Calculated properties

* Ba5Pt2O9 in P321, trigonal, T/K = 600: r2SCAN frequency below which heat is carried (50%) 35 cm-1, frequency below which heat is carried (90%) 150 cm-1
* Mg3(BO3)F3 in P63/m, at 600 K: r2SCAN frequency below which heat is carried (50%) 135 cm-1, frequency below which heat is carried (90%) 319 cm-1